First-principles data

Task: estimate the HSE06 + transition-state theory with a kT/h prefactor result for an N dangling bond (backed by two Si) near the interface of Si3N4 on Si(001) (1.6 Å into the amorphous Si3N4 from interface 2, total charge +1, reaction: N-H → bare N + H in a nearby bond) (remark: one path at one site in one model; the atom ends bonded to another, not bare; a carrier stays in the bands, so the reacting atoms have another charge; not checked against measurements).
Answer: common logarithm of the zero-point-corrected back-reaction rate in s⁻¹ at 125 °C -0.8 and common logarithm of the zero-point-corrected back-reaction rate in s⁻¹ at 400 °C 5.0

Q: What does scalar-relativistic LDA give for a two-atom system of uncharged Sc and Hg in free space (lowest state found, E(AB) − E(A) − E(B)) (remark: not checked against measurements)?
A: The interaction energy at a separation of 1.3 Å is 47.78 eV, the interaction energy at a separation of 1.4 Å is 32.28 eV, the interaction energy at a separation of 1.5 Å is 21.85 eV, the interaction energy at a separation of 1.6 Å is 14.71 eV, the interaction energy at a separation of 1.8 Å is 6.485 eV and the interaction energy at a separation of 2 Å is 2.576 eV.

Task: estimate the r²SCAN+rVV10//PBE0-D3(BJ) result for the gas-phase reaction Ir(cod)Cp → Ir(cyclo[CH2CH2CHCHCH2CHCHCH])Cp + H (cod: 1,5-cyclooctadiene) (remark: not checked against measurements).
Answer: ΔH_rxn at 298 K 359.5 kJ mol⁻¹

Task: estimate the r²SCAN+rVV10 result for a P atom (bonded to 2 Ru and 2 Al of the surface) of reacted PCl3 (split into P (on Al and Ru) and 3 × Cl (on Al and Ru)) on clean RuAl(110) (adsorbed at an areal density of 1.00/nm²) (remark: other products may be lower).
Answer: shortest adsorbate–surface P–Ru distance 2.20 Å, max. P-Ru bond length (adsorbate-substrate) 2.21 Å, shortest adsorbate–surface P–Al distance 2.64 Å, max. P-Al bond length (adsorbate-substrate) 2.66 Å and height above the topmost non-hydrogen atom of the adsorbate-free surface 1.6 Å

Q: What does HSE06 on r²SCAN geometries give for a Zn atom (neighbours O at 1.90, 1.93 and 2.01 Å; nearest metal Zn at 2.75 Å; 1.76 Å from the defect) at an O vacancy (charge +1; the missing O was bonded to 1 In and 2 Zn; nearest metals Zn at 1.8 Å, In at 1.9 Å, Zn at 1.9 Å, Zn at 2.9 Å and In at 3.0 Å) in amorphous indium gallium zinc oxide with an atomic ratio of In:Ga:Zn = 1:1:4 (remark: not checked against measurements; a learned potential made the glass; the isotropic part lacks core polarization; this form is never the stable one in HSE06)?
A: The ⁶⁷Zn isotropic hyperfine parameter A_iso is 91.0 MHz, the principal ⁶⁷Zn HFCC (smallest in magnitude) is 82.0 MHz, the ⁶⁷Zn hyperfine coupling Ayy (intermediate-magnitude principal value) is 83.0 MHz and the ⁶⁷Zn hyperfine coupling Azz (largest-magnitude principal value) is 108 MHz.

Task: estimate the harmonic transition-state theory on RPBE//rev-vdW-DF2 result for the surface reaction Al(N(CH3)2)3Br(ads) → Al(N(CH3)2)2Br(ads) + N(CH3)2(ads) on aluminum-terminated Al3Ti(110).
Answer: base-10 logarithm of the forward reaction rate constant in s⁻¹ at 200 °C 8.9, base-10 logarithm of the forward reaction rate constant in s⁻¹ at 300 °C 9.7, base-10 logarithm of the forward reaction rate constant in s⁻¹ at 400 °C 10.2 and log10 kb (s⁻¹ per site, unit coverages) at 300 °C -1.1

Q: What does rev-vdW-DF2//r²SCAN+rVV10 give for AlEt3 adsorbed on bare amorphous InGaZnO4 (undissociated, 0.86 molecules/nm²) (remark: not checked against measurements; one small patch, and a learned potential made the glass; counts from the monomer, though the vapour can be largely dimers; at best metastable, as a reacted form is lower in r2SCAN+rVV10)?
A: The adsorption energy (negative if bound) is -2.20 eV.

Task: estimate the RPBE result for the Σ7 (321)[-111] symmetric tilt grain boundary in fcc Al (pulled along its normal at 0 K with the lateral lattice held, 52-site bicrystal 4.9 Å across at its narrowest with boundaries 14 Å apart, 450 eV cutoff) (remark: not checked against measurements; usually a few % past an instability).
Answer: ideal tensile strength (maximum normal stress) 8.1 GPa

Q: What does RPBE on rescaled rev-vdW-DF2 geometries give for subsurface F migration toward the Si-terminated (111) surface of TiSi2 (C54) (axes a < b < c, the most weakly bound atom of an adsorbed layer of 4.4 F atoms/nm² (3 per cell), with the others left on the surface, from its most stable site 2.15 to 4.3 Å deep to that up to 2.15 Å deep) (remark: not checked against measurements; the clean surface is partly reconstructed; a lower route may have been missed)?
A: The overall ΔE‡ (no ZPE correction) is 0.32 eV.

Task: estimate the r²SCAN with HSE06 band edges result for the Ni_{Ga} defect in zinc-blende gallium arsenide (F-43m) (remark: this method missed its lab check).
Answer: most positive stable charge state 0.00 e

Q: What does PBE0-D3(BJ)//ωB97X-D3(BJ) give for the gas-phase dissociative electron attachment e⁻ + Ni(OH)(Me-amd) → Ni(Me-amd)⁻ (rearranged) + OH (Me-amd: N,N'-dimethylacetamidinato) (remark: not checked against measurements; lacks the spin-orbit correction)?
A: The 0 K thermochemical limit for the reaction is 3.40 eV.

Q: What does r²SCAN give for an O atom (bonded to 2 Ga and 1 Zn at 1.80 to 1.99 Å) in amorphous Ga-Zn oxide (Ga:Zn = 2:1) (defect-free, quenched sample 2) (remark: such values missed their lab check; a learned potential made the glass)?
A: The ¹⁷O quadrupole coupling C_Q (eQV_zz/h) is 6.24 MHz and the asymmetry parameter of the nuclear quadrupole interaction is 0.22.

Q: What does r²SCAN give for polar orthorhombic (Pca21) ZrO2 with Sc on 3.12% of the cation sites and Ta on 3.12% of the cation sites (stress-free, one quasi-random Zr30ScTaO64 cell, uniform polarization reversal with oxygen crossing the cation planes, through Pbcm) (remark: not checked against measurements)?
A: The barrier height for polarization switching is 142.7 meV per formula unit, the energy difference between the reversed and initial states at fixed dopant positions is -0.3 meV per formula unit and the ½ΔP on switching, c-axis component is 68.3 μC/cm².

Task: estimate the r²SCAN on HSE06 geometries result for B on Si's site next to interstitial Fe in diamond cubic Si (Fd-3m) (charge 0, spin 3/2, about C3v symmetry, nucleus: Si with 1 B at 2.07 Å and 3 Si at 2.39 Å, 4.33 Å from the atom with the most spin) (remark: the isotropic part lacks core polarization).
Answer: isotropic hyperfine interaction with the ²⁹Si nucleus -17.8 MHz and anisotropic ²⁹Si hyperfine constant b (A∥ = a + 2b) -1.40 MHz

Task: estimate the r²SCAN+rVV10 result for the Ruddlesden-Popper phase Sr4Ti3O10 ((001) film clamped to the lattice of SrMoO3, space group Aea2) (remark: not checked against measurements; its symmetry isn't settled).
Answer: strain energy with respect to the stress-free structure 116.0 meV per formula unit, average in-plane stress (tensile positive) 4.4 GPa and applied in-plane strain ε∥ (biaxial, tensile > 0) 1.74 %

Q: What does scalar-relativistic MP2 give for a two-atom system of uncharged C and Se in free space (lowest electronic state found, head-on collision, vs. center-of-mass energy) (remark: not checked against measurements)?
A: The internuclear separation at closest approach for E = 1000 eV is 0.3759 Å and the internuclear separation at closest approach for E = 3000 eV is 0.2298 Å.

Q: What does HSE06 ΔSCF give for a Si atom (bonded to 4 O at 1.60 to 1.65 Å; 2.5 Å into the amorphous SiO2 from the Si/SiO2 interface at the channel's lower face) in a stack of Hf0.5Zr0.5O2/SiO2 on a (001)-oriented silicon substrate (remark: atoms' shifts narrowly missed their lab check; one small model of the interface; the frozen core made Si's shifts 12% too large in test molecules; includes this model's interface dipole)?
A: The Si 2p BE shift (reference: mean Si⁰ peak position inside the Si layer) is 3.16 eV.

Task: estimate the rev-vdW-DF2//r²SCAN+rVV10 result for the reaction OH(surface) + HBr(g) → Br(surface) + H2O(g) on hydroxylated monoclinic ZrO2(-111), with 4.5 bridging OH per nm², after replacing 3.0 OH per nm² by Br (periodic surface cell, 1.33 nm² in area) (remark: not checked against measurements).
Answer: ΔEr averaged over coverage from 0 to this value -0.48 eV and mean energy change of the reaction on going from 1.5 nm⁻² to this coverage -0.32 eV

Q: What does harmonic transition-state theory on r²SCAN+rVV10//rev-vdW-DF2 give for the dissociation of adsorbed CH3Br into adsorbed CH3 and Br on Mo(321) (remark: the same calculation in rev-vdW-DF2 missed its lab check on barriers)?
A: The base-10 logarithm of the forward reaction rate constant in s⁻¹ at 200 °C is 11.6, the base-10 logarithm of the forward reaction rate constant in s⁻¹ at 300 °C is 11.8, the base-10 logarithm of the forward reaction rate constant in s⁻¹ at 400 °C is 11.9, the log10 kb (s⁻¹ per site, unit coverages) at 300 °C is -13.7 and the log10 of the reaction probability per incident gas molecule at 300 °C is 0.0.

Task: estimate the binary-encounter-Bethe (BEB) theory on Hartree-Fock orbitals with an ωB97M-V threshold result for gaseous AsH2(NEtMe) (name: (ethylmethylamino)arsine) (remark: not checked against measurements).
Answer: electron-impact ionization rate constant (Maxwellian EEDF, Te = 2 eV) 5.3e-16 m³/s, electron-impact ionization rate constant (Maxwellian EEDF, Te = 3 eV) 3.7e-15 m³/s, electron-impact ionization rate constant (Maxwellian EEDF, Te = 5 eV) 2.2e-14 m³/s and electron-impact ionization rate constant (Maxwellian EEDF, Te = 10 eV) 1.1e-13 m³/s

Q: What does r²SCAN+rVV10//rev-vdW-DF2 give for C2H5(a) → CH3CH(a) + H(a) on Ti5Si3(0001)-Si/Ti (remark: not checked against measurements; run without spin, with rev-vdW-DF2's change with spin added; the program warned about an electronic state)?
A: The ΔE of reaction with adsorbates at infinite separation is -0.76 eV.

Task: estimate the PBEsol + dilute-defect thermodynamics result for interstitial Ru in RuSi (Pm-3m) (Ru-Ru dumbbell on Ru's site, oriented about ⟨110⟩) (remark: not checked against measurements).
Answer: apparent defect formation energy at 300 °C, stoichiometric composition 8.11 eV, effective formation energy at 300 °C with 0.2 at.% excess Ru 7.27 eV and effective formation energy at 300 °C with 0.2 at.% excess Si 8.96 eV

Q: What does optB88-vdW//r²SCAN+rVV10 give for the reaction O-H* + Ru(dmpd)2 → O-Ru(dmpd)* + Hdmpd (Ru(dmpd)2 = bis(2,4-dimethylpentadienyl)ruthenium) at a full inhibitor layer of acetic acid (bound by AcOH + OH* → C2H3O2* + H2O; 3.4 per nm²) on amorphous SiO2 surface with an OH density of 4.1 nm⁻² (1.45 nm² of surface per supercell) (remark: not checked against measurements; one patch of a glass that a learned potential made; the slab has a lower form)?
A: The ΔEr for forming the adsorbed products from the non-interacting reactants is 0.03 eV and the energy of the separated products relative to the separated reactants is 0.37 eV.

Q: What does r²SCAN-D4//ωB97X-D3(BJ) give for electron-impact cracking of Ti(SiCl3)Cl3 gas to TiCl3⁺ + SiCl3 + 2e⁻ (remark: not checked against measurements)?
A: The 0 K thermochemical limit for the reaction is 10.46 eV.